Calculated properties

La2 O3 (Pbcn, No. 60) by PBEsol → εs 25.6; vs observed: La2 O3 (phase not stated): static permittivity = 30 (gate dielectric material)